Computed values

| Formula | Symmetry | System | Method | Remark | Result |
|---|---|---|---|---|---|
| Al6As4S3 | Cmc2_1 | arsenic-site germanium (Ge_As) | the study of a defect in DD-RSH-CAM (with r²SCAN+rVV10's lattice and size correction) | - | DD-RSH-CAM donor transition level below the conduction band minimum 3.18 eV; defect acceptor ionization energy EA − EV from DD-RSH-CAM 0.81 eV; deepest defect level from the nearest band edge (DD-RSH-CAM) 0.81 eV |
| Be2Sn3Se3S3Cl4 | P2/m | selenium vacancy (V_Se) | the study of a defect in DD-RSH-CAM (with r²SCAN+rVV10's lattice and size correction) | - | DD-RSH-CAM donor transition level below the conduction band minimum 0.96 eV; deepest defect level from the nearest band edge (DD-RSH-CAM) 0.97 eV |
| RbLiBa2Hg2Se2S2F2 | C2/m | F vacancy | a hydrogen-like model (on r²SCAN+rVV10's band mass) | a hydrogen-like estimate | DD-RSH-CAM donor transition level below the conduction band minimum 0.02 eV; DD-RSH-CAM energy separation between the deepest anion vacancy level and the nearer band edge 0.02 eV |
| Y2O2Se | P-3m1 | oxygen-site nitrogen (N_O) | the study of a defect in DD-RSH-CAM (with r²SCAN+rVV10's lattice and size correction) | - | DD-RSH-CAM donor transition level below the conduction band minimum 3.58 eV; defect acceptor ionization energy EA − EV from DD-RSH-CAM 0.70 eV; deepest defect level from the nearest band edge (DD-RSH-CAM) 0.70 eV |